1. amorphous InGaZnO4 with a low mass density of 4.75 g cm⁻³, O atom (bonded to 1 Ga and 3 Zn; to 1 In and 2 Zn without the defect; 3.80 Å from the defect) at interstitial H (charge -1; as a hydroxyl; nearest metals Zn at 2.4 Å, In at 2.7 Å, Ga at 3.0 Å, Zn at 3.4 Å and Zn at 4.0 Å): LAK on r²SCAN geometries (remark: such values missed their lab check; a learned potential made the glass; metals trap two of the electrons, and in HSE06 such forms are almost never as stable as charge +1; includes a lasting rearrangement of the glass) NQCC C_Q for ¹⁷O 3.59 MHz